First-principles data

Task: estimate the HSE06 ΔSCF on r2SCAN geometries result for Al on Ga's site next to Sc on Ga's site in wurtzite GaN (P63mc) (charge 0, atom: Sc with 4 N at 2.06 to 2.07 Å, part of the defect) (remark: such values missed their lab check, which had only other elements).
Answer: Sc 2p core-level shift with respect to Sc_Ga in the 0 charge state 0.03 eV

Q: What does HSE06 ΔSCF on r2SCAN geometries give for Sc_Hf-N_O in ordered Hf0.5Zr0.5O2 (Pc, No. 7) (polar orthorhombic phase, Hf and Zr in alternate (001) planes, charge +2, on the O site with 2 Hf at 2.04 to 2.13 Å and 1 Zr at 2.17 Å, atom: Sc with 6 O at 2.01 to 2.25 Å and 1 N at 2.09 Å, part of the defect) (remark: such values missed their lab check, which had only other elements)?
A: The Sc 2p core-level shift with respect to Sc_Hf in the -1 charge state is -0.35 eV.

Q: What does r2SCAN ΔSCF give for Sn_Hf-Sc_Hf in monoclinic hafnia (charge -1, atom: Sc with 7 O at 2.06 to 2.33 Å, part of the defect) (remark: such values missed their lab check, which had only other elements)?
A: The Sc 2p core-level shift with respect to Sc_Hf in the -1 charge state is 0.03 eV, the initial-state term of ΔE_B(Sc 2p) (reference: Sc on the Hf site, defect charge -1) is 0.04 eV and the Sc 2p XPS shift due to final-state effects (referenced to scandium substituting for hafnium in the -1 charge state) is -0.01 eV.

Q: What does r2SCAN ΔSCF give for F on O's site next to a vacancy of O in cubic Sc2O3 (Ia-3) (charge -1, atom: Sc with 4 O at 2.05 to 2.22 Å and 1 F at 2.55 Å, 2.0 Å from the defect) (remark: such values missed their lab check, which had only other elements)?
A: The Sc 2p XPS chemical shift vs. the equivalent site in the defect-free crystal is -2.72 eV, the Sc 2p BE shift referenced to the mean over Sc sites in the pristine host is -2.74 eV, the Sc 2p BE shift due to initial-state effects, relative to the same lattice site in the pristine bulk is -1.09 eV and the final-state relaxation contribution to the Sc 2p BE shift from the perfect-lattice value at the same site is -1.63 eV.